Simulation summary

r²SCAN predicts that YCu2PuO2S2 in P4mm has a net magnetic moment of 0.62 μB/atom.